First-principles data

PBEsol on HSE06 geometries gives interstitial H (charge -1; 4.6 Å into the GaN from the interface at the N face (000-1) of GaN; nearest its centre are H at 0.0 Å, Ga at 1.8 Å and Ga at 1.8 Å) in a stack of SiO2 on the polar faces of GaN (remark: atoms' shifts narrowly missed their lab check; one small model of the interface) a defect-induced Ga 2p BE shift without final-state effects (mean of 2 atoms 1.8 Å from the defect center) of -0.67 eV, an initial-state Ga 2p BE with the defect minus that without it, for one atom 1.9 Å from the defect center of -0.62 eV, a change in N 1s binding energy on introducing the defect (initial-state model, single atom, lower in value of 2 kinds of site 2.3 Å from the defect centre) of -0.58 eV, a defect-induced chemical shift of the nitrogen 1s binding energy (initial state, one atom, higher-valued of 2 environments at 2.3 Å from the defect centre) of -0.50 eV, an initial-state N 1s binding-energy shift caused by the defect (mean over 2 atoms 2.4 Å from the defect's centre, the 3rd highest in value of 3 sorts there) of -0.75 eV and a defect-induced ΔEB(N 1s) (initial state, one atom 2.4 Å from the defect center, 2nd highest of 3 distinct values there) of -0.71 eV.